Computed values

bcc niobium, In on a lattice site by GGA-PBEsol (remark: this method makes the host too soft in shear; this method missed its lab check) => slope of the formation energy with tensile biaxial strain in the (110) plane -16 meV/%, slope of the formation energy with tensile strain under uniaxial stress along [100] -10 meV/%